compound & case & theory & remark & Br 3d5/2 binding energy shift relative to Br bonded to Si in gas-phase SiBr$_{4}$ (work function of the adsorbate-free surface added) [eV] \\
\hline
p(2×2)-O/Ir(111) (0.25 ML, fcc hollow) & Br atom (in Br2Si; bonded to Si) of reacted SiBr4 (split into Br2Si (on Ir and O) and 2 × Br (on Ir)), θ = 0.98 nm⁻² & RPBE ΔSCF on r2SCAN+rVV10 geometries & not checked against measurements; other products may be lower & -2.02 \\